According to r²SCAN, LiMgAl₄V₆O₁₆ (space group C222₁, no. 20) has a volume of 9.8 Å³/atom.

According to r²SCAN, Sc₃As₂ (space group Pnma, no. 62) has a mean surface energy of the equilibrium shape of 1.18 J/m², a share of the equilibrium shape on its main form of face of 22 %, a flatness of the equilibrium shape of 1.06, an elongation of the equilibrium shape of 1.11, a sphericity of the equilibrium shape of 0.93 and a formation energy of a 5 nm particle of -1.131 eV per atom.

At the r²SCAN level, BiNbO5 (space group P-1) shows a density of 7.10 g/cm³ and a cohesive energy of 5.09 eV/atom.

According to r²SCAN, BeGa₂SiN₄ (space group I4̄, no. 82) has a shear modulus of 145 GPa and a Young's modulus of 355 GPa.

According to r²SCAN+D4, Sb(TeO₃)Cl (space group Pnma, no. 62) has a density of 5.03 g/cm³ and an energy above competing phases of -17 meV/atom.

At the r²SCAN+rVV10 level, InAsSe₃ (space group R3̄, no. 148) shows a net moment of 0.00 μB/atom.

At the r²SCAN level, Ru₅H (space group C2/m, no. 12) shows a volume of 11.9 Å³/atom.

At the r²SCAN level, Ag₂BeSiS₄ (space group I4̄, no. 82) shows a net moment of 0.00 μB/atom.

At the r²SCAN level, Na₃V(SO₄)₃ (space group R3c, no. 161) shows a density of 2.91 g/cm³, an energy above competing phases of 11 meV/atom and a cohesive energy of 4.58 eV/atom.

According to r²SCAN, Ca6Ir (space group R-3) has a bulk modulus of 18 GPa.

According to band alignment in G0W0 (on r²SCAN's bands), the (100) surface of Ba3Sr(O2)4 (space group Cmmm) (remark: from the mean of two faces 0.3 eV apart; the crystal distorts in a learned potential) has an ionisation energy by G0W0 at the most stable face of 6.31 eV and an electron affinity by G0W0 at the most stable face of 1.37 eV.

According to r²SCAN, an interstitial H atom in Nb₃B₄ (space group Immm, no. 71) (remark: in a cell of 28 atoms) has a binding energy of one added H atom of -0.79 eV and a volume that one added H atom takes up of 2.2 Å³.

According to r²SCAN+rVV10, the (0 1 1) face of LaLuSe₃ (space group Pnma, no. 62) has a surface energy of 0.77 J/m2.

At the r²SCAN level, KBeP (space group P6₃/mmc, no. 194) shows an energy of formation of -0.56 eV/atom.

At the r²SCAN level, Ni₃P₂ (space group Cmcm, no. 63) shows an energy of formation of -0.42 eV/atom.

According to r²SCAN+rVV10, the (010) surface of TlVO3 (space group Pbcm) has a surface energy of 0.52 J/m2.

According to r²SCAN, a neutral N monovacancy in CoMoN₂ (space group P6₃/mmc, no. 194) has a change of the net moment by a vacancy of 0.91 μB.

According to r²SCAN+rVV10, K₂RuH₆ (space group Fm3̄m, no. 225) has a bulk modulus of 17 GPa.

At the r²SCAN+U level, nickel rhodite (NiRh₂O₄) (space group Fd3̄m, no. 227) shows an energy of formation of -1.00 eV/atom.

At the r²SCAN level, Sn5Te6 (space group P-1) shows a bulk modulus of 34 GPa.

At the r²SCAN level, the (1 0 0) face of manganese disilicide (MnSi₂) (space group P4/mmm, no. 123) shows a work function of 4.17 eV.

At the r²SCAN level, SrLa₃Cr₂Ru₂O₁₂ (space group P1, no. 1) shows a density of 6.90 g/cm³, a cohesive energy of 6.05 eV/atom and a states at Fermi level of 0.323 per eV per atom.

According to r²SCAN, the (301) surface of PbSi17O36 (space group I-4) (remark: perhaps lowered by a distortion) has a surface energy of 1.78 J/m2.

According to r²SCAN, TaWCoNiB₂ (space group Pmn2₁, no. 31) has a shear modulus of 198 GPa and a Young's modulus of 492 GPa.